Task: estimate the PBEsol result for a 4-atom Rh cluster on bare monoclinic HfO2(-111) (lowest form found, unreacted with the surface) (remark: the same calculation in r2SCAN+rVV10 missed its lab check; rests on an intact structure that is metastable against reacting with the surface).
Answer: binding energy per atom against isolated adatoms (positive if bound) 1.24 eV and energy to detach one atom as an isolated adatom 2.31 eV

Q: What does r2SCAN+rVV10 give for a 3-atom Ir cluster on Ru(0001), with a full layer of H in fcc hollows (most stable structure found, including reactions with the surface) (remark: this method missed its lab check; it reacts with the surface, and a lower structure may well be missing)?
A: The binding energy per atom against isolated adatoms (positive if bound) is 0.75 eV, the energy per atom relative to the bulk metal is 1.27 eV and the binding energy per atom against free atoms (positive if bound) is 6.31 eV.